compound, case, theory, remark, result
wurtzite Al0.83Sc0.17N with 12.5% Lu on the cation sublattice, "zero stress, one Al34Sc8Lu6N48 SQS supercell, best unconstrained minimum-energy path found for switching 48 f.u.", r2SCAN+rVV10, not checked against measurements, barrier height for polarization switching 58.0 meV per formula unit
polar o-ZrO2 co-doped on the cation sublattice with Al (12.5%) and Nb (12.5%), "zero stress, single Zr24Al4Nb4O64 SQS cell, homogeneous polarization switching with polar and spacer layers interchanged", HSE06 on r2SCAN+rVV10 geometries, not checked against measurements, barrier height for polarization switching 20.7 meV per formula unit
polar orthorhombic (Pca21) Hf0.5Zr0.5O2 with Ga on 6.25% of the cation sites and compensating vacancies on 1.56% of the O sites, "(001) thin film, -1% epitaxial strain, one Hf15Zr15Ga2O63 SQS supercell, lowest unconstrained path found for ferroelectric switching of 32 f.u.", r2SCAN, not checked against measurements, barrier height for polarization switching 29.8 meV per formula unit
"Ce-substituted Pca2₁ HfO2, 6.25% of cation sites", "(111) film, -1% biaxial strain, Hf30Ce2O64 SQS cell, homogeneous polarization switching via the tetragonal phase", LDA, not checked against measurements, "barrier height for polarization switching 65.8 meV per formula unit; energy of the switched state relative to the initial state, with the dopant sites unchanged 6.0 meV per formula unit; Ps along c (ΔP/2) 55.9 μC cm⁻²"
polar orthorhombic (Pca21) Hf0.5Zr0.5O2 with Al on 6.25% of the cation sites and compensating vacancies on 1.56% of the O sites, "(111) film at -1% biaxial strain, one quasi-random Hf15Zr15Al2O63 cell, uniform polarization reversal through the tetragonal structure", r2SCAN+rVV10, not checked against measurements; the tetragonal structure is distorted, "barrier height for polarization switching 42.1 meV per formula unit; energy of the switched state relative to the initial state, with the dopant sites unchanged 36.4 meV per formula unit; Ps along c (ΔP/2) 43.2 μC cm⁻²; OOP spontaneous polarization 25.6 μC cm⁻²"
Pca2₁ Hf0.5Zr0.5O2, "(111)-oriented film at -3% epitaxial strain, biaxial, one Hf16Zr16O64 special quasirandom structure, uniform switching through the Pbcm phase, oxygen ions passing through the cation planes", PBEsol, not checked against measurements, barrier height for polarization switching 117.6 meV per formula unit; Ps along c (ΔP/2) 64.4 μC cm⁻²
"Pca2_1 ZrO2:(Gd,Si) with 6.25% Gd and 3.12% Si on the cation sublattice and 1.56% charge-compensating V_O on the O sublattice", "cell relaxed to zero stress, single Zr29Gd2SiO63 SQS, all units switched together via the tetragonal structure", PBEsol, not checked against measurements, "barrier height for polarization switching 33.8 meV per formula unit; energy of the switched state relative to the initial state, with the dopant sites unchanged 30.2 meV per formula unit; Ps along c (ΔP/2) 43.0 μC cm⁻²"
wurtzite GaN with 8.33% In on the cation sublattice, "unstressed, one Ga44In4N48 SQS, uniform polarity inversion across the flat-layer hexagonal state", HSE06 on r2SCAN+rVV10 geometries, not checked against measurements, barrier height for polarization switching 474.3 meV per formula unit
polar orthorhombic (Pca21) Hf0.5Zr0.5O2 with Bi on 12.5% of the cation sites and compensating vacancies on 3.12% of the O sites, "stress-free, one quasi-random Hf14Zr14Bi4O62 cell, uniform polarization reversal with oxygen crossing the cation planes, through Pbcm", r2SCAN+rVV10, not checked against measurements, "barrier height for polarization switching 160.3 meV per formula unit; energy of the switched state relative to the initial state, with the dopant sites unchanged 32.3 meV per formula unit; Ps along c (ΔP/2) 70.6 μC cm⁻²"
wurtzite GaN with Be on 8.33% of the cation sites and O on 8.33% of the anion sites, "stress-free, one quasi-random Ga44Be4N44O4 cell, uniform polarization reversal through the layered hexagonal structure", LDA, not checked against measurements, "barrier height for polarization switching 433.6 meV per formula unit; energy of the switched state relative to the initial state, with the dopant sites unchanged 2.0 meV per formula unit; Ps along c (ΔP/2) 135.1 μC cm⁻²"
polar orthorhombic (Pca21) HfO2 with Mg on 3.12% of the cation sites and compensating vacancies on 1.56% of the O sites, "(001)-oriented film at +3% epitaxial strain, biaxial, one Hf31MgO63 special quasirandom structure, uniform switching through the Pbcm phase, oxygen ions passing through the cation planes", HSE06 on r2SCAN+rVV10 geometries, not checked against measurements, barrier height for polarization switching 206.3 meV per formula unit
substoichiometric polar Pca2_1 ZrO2 with uncompensated oxygen vacancies occupying 1.56% of the O sublattice, "tetragonal-phase-mediated homogeneous ferroelectric switching, Zr32O63 supercell, zero external stress", r2SCAN, not checked against measurements, "barrier height for polarization switching 39.8 meV per formula unit; energy of the switched state relative to the initial state, with the dopant sites unchanged 0.0 meV per formula unit; Ps along c (ΔP/2) 52.4 μC cm⁻²"
"Te-substituted Pca2₁ ZrO2, 3.12% of cation sites", "zero stress, one Zr31TeO64 SQS supercell, best unconstrained minimum-energy path found for switching 32 f.u.", HSE06 on r2SCAN+rVV10 geometries, not checked against measurements, barrier height for polarization switching 45.3 meV per formula unit
"ZrO2:(Al,F) in the polar Pca2₁ phase, 3.12% cation-site Al and 1.56% anion-site F", "stress-free, one Zr31AlO63F SQS, homogeneous ferroelectric reversal, oxygen shifting across the cation planes via the Pbcm phase", PBEsol, not checked against measurements, "barrier height for polarization switching 128.9 meV per formula unit; energy of the switched state relative to the initial state, with the dopant sites unchanged 0.1 meV per formula unit; Ps along c (ΔP/2) 68.5 μC cm⁻²"
wurtzite-type Zn0.67Mg0.33O containing Y at 4.17% of cation sites and charge-balancing cation vacancies at 2.08% of cation sites, "zero stress, one Zn29Mg16Y2O48 SQS supercell, best unconstrained minimum-energy path found for switching 48 f.u.", LDA, not checked against measurements, barrier height for polarization switching 28.7 meV per formula unit
"Ce-substituted Pca2₁ Hf0.5Zr0.5O2, 3.12% of cation sites", "cell relaxed to zero stress, single Zr16Hf15CeO64 SQS, all units switched together via the tetragonal structure", HSE06 on r2SCAN+rVV10 geometries, not checked against measurements, barrier height for polarization switching 53.0 meV per formula unit
polar orthorhombic (Pca21) HfO2 with Sr on 3.12% of the cation sites and compensating vacancies on 1.56% of the O sites, "(111) film at -3% biaxial strain, one quasi-random Hf31SrO63 cell, uniform polarization reversal with the polar and spacer layers swapping roles", HSE06 on r2SCAN+rVV10 geometries, not checked against measurements, barrier height for polarization switching 32.1 meV per formula unit
"ZrO2:(Y,F) in the polar Pca2₁ phase, 12.5% cation-site Y and 6.25% anion-site F", "stress-free, one Zr28Y4O60F4 SQS, homogeneous ferroelectric reversal, oxygen shifting across the cation planes via the Pbcm phase", r2SCAN, not checked against measurements, "barrier height for polarization switching 136.9 meV per formula unit; energy of the switched state relative to the initial state, with the dopant sites unchanged 2.2 meV per formula unit; Ps along c (ΔP/2) 64.2 μC cm⁻²"
polar orthorhombic (Pca21) Hf0.5Zr0.5O2 with Y on 6.25% of the cation sites and compensating vacancies on 1.56% of the O sites, "(111) film at +3% biaxial strain, one quasi-random Hf15Zr15Y2O63 cell, lowest unconstrained path found for polarization reversal in 32 formula units", PBEsol, not checked against measurements, barrier height for polarization switching 3.3 meV per formula unit
wurtzite-structure AlN containing 8.33 at.% boron and 8.33 at.% lutetium relative to total cations, "unstressed, one Al40B4Lu4N48 SQS, uniform polarity inversion across the flat-layer hexagonal state", r2SCAN+rVV10, not checked against measurements, "barrier height for polarization switching 261.9 meV per formula unit; energy of the switched state relative to the initial state, with the dopant sites unchanged -10.8 meV per formula unit; Ps along c (ΔP/2) 132.5 μC cm⁻²"
"polar orthorhombic (Pca21) ZrO2 with Al on 3.12% of the cation sites, Ga on 3.12% of the cation sites and compensating vacancies on 1.56% of the O sites", "stress-free, one quasi-random Zr30AlGaO63 cell, lowest unconstrained path found for polarization reversal in 32 formula units", r2SCAN, not checked against measurements, barrier height for polarization switching 23.0 meV per formula unit
"ZrO2:(Sc,F) in the polar Pca2₁ phase, 12.5% cation-site Sc and 6.25% anion-site F", "zero stress, single Zr28Sc4O60F4 SQS cell, homogeneous polarization switching with polar and spacer layers interchanged", PBEsol, not checked against measurements, "barrier height for polarization switching 75.2 meV per formula unit; energy of the switched state relative to the initial state, with the dopant sites unchanged 58.4 meV per formula unit; Ps along c (ΔP/2) 50.3 μC cm⁻²"
polar o-ZrO2 co-doped on the cation sublattice with Ca (3.12%) and Mo (3.12%), "stress-free, one Zr30CaMoO64 SQS, homogeneous ferroelectric reversal, oxygen shifting across the cation planes via the Pbcm phase", LDA, not checked against measurements, "barrier height for polarization switching 127.0 meV per formula unit; energy of the switched state relative to the initial state, with the dopant sites unchanged 0.2 meV per formula unit; Ps along c (ΔP/2) 66.5 μC cm⁻²"
wurtzite ZnO with 41.7% Cd on the cation sublattice, "unstressed, one Zn28Cd20O48 SQS, uniform polarity inversion across the flat-layer hexagonal state", LDA, not checked against measurements, "barrier height for polarization switching 88.7 meV per formula unit; energy of the switched state relative to the initial state, with the dopant sites unchanged -1.1 meV per formula unit"
wurtzite ZnO with 33.3% Cd on the cation sublattice, "unstressed, one Zn32Cd16O48 SQS, uniform polarity inversion across the flat-layer hexagonal state", PBEsol, not checked against measurements, "barrier height for polarization switching 99.6 meV per formula unit; energy of the switched state relative to the initial state, with the dopant sites unchanged 0.1 meV per formula unit; Ps along c (ΔP/2) 78.2 μC cm⁻²"
"Ce-substituted Pca2₁ Hf0.5Zr0.5O2, 6.25% of cation sites", "(111)-oriented film at 0% epitaxial strain, biaxial, one Hf15Zr15Ce2O64 special quasirandom structure, uniform switching through the Pbcm phase, oxygen ions passing through the cation planes", r2SCAN+rVV10, not checked against measurements, "barrier height for polarization switching 149.4 meV per formula unit; energy of the switched state relative to the initial state, with the dopant sites unchanged 0.0 meV per formula unit; Ps along c (ΔP/2) 68.5 μC cm⁻²; OOP spontaneous polarization 39.9 μC cm⁻²"
polar o-ZrO2 co-doped on the cation sublattice with Lu (6.25%) and Ta (6.25%), "zero stress, one Zr28Lu2Ta2O64 SQS supercell, best unconstrained minimum-energy path found for switching 32 f.u.", r2SCAN+rVV10, not checked against measurements; its saddle is one of uniform reversal, barrier height for polarization switching 36.8 meV per formula unit
polar orthorhombic (Pca21) Hf0.5Zr0.5O2 with Bi on 18.8% of the cation sites and compensating vacancies on 4.69% of the O sites, "zero stress, one Hf13Zr13Bi6O61 SQS supercell, best unconstrained minimum-energy path found for switching 32 f.u.", r2SCAN+rVV10, not checked against measurements, barrier height for polarization switching 47.3 meV per formula unit
polar orthorhombic (Pca21) HfO2, "(001) film at -1% biaxial strain, uniform polarization reversal with oxygen crossing the cation planes, through Pbcm", RPA@r2SCAN on r2SCAN+rVV10 geometries, not checked against measurements, barrier height for polarization switching 183.4 meV per formula unit
polar orthorhombic (Pca21) Hf0.5Zr0.5O2 with Sc on 6.25% of the cation sites and compensating vacancies on 1.56% of the O sites, "(111) thin film, in-plane biaxial strain -2%, one Hf15Zr15Sc2O63 quasirandom supercell, homogeneous ferroelectric switching along the polar/spacer layer-exchange path", r2SCAN+rVV10, not checked against measurements, "barrier height for polarization switching 50.8 meV per formula unit; energy of the switched state relative to the initial state, with the dopant sites unchanged 17.6 meV per formula unit; Ps along c (ΔP/2) 54.6 μC cm⁻²; OOP spontaneous polarization 32.5 μC cm⁻²"
wurtzite Al0.67Sc0.33N with 16.7% La on the cation sublattice, "unstressed, one Al24Sc16La8N48 SQS, uniform polarity inversion across the flat-layer hexagonal state", HSE06 on r2SCAN+rVV10 geometries, not checked against measurements, barrier height for polarization switching 147.6 meV per formula unit
polar orthorhombic (Pca21) Hf0.5Zr0.5O2 with Mn on 3.12% of the cation sites and compensating vacancies on 1.56% of the O sites, "zero stress, single Zr16Hf15MnO63 SQS cell, homogeneous polarization switching with polar and spacer layers interchanged", r2SCAN, not checked against measurements; another path to the same state is lower, barrier height for polarization switching 77.6 meV per formula unit